First-principles data

According to DFT-HSE06, triclinic Tl3InZr2O10 [No. 2] has a calculated min. direct gap of 2.32 eV and a calculated E_g (with SOC) of 2.33 eV. According to DFT-HSE06, monoclinic Mg3(AsO4)2 [No. 14] has a V/N of 13.3 Å^3/atom.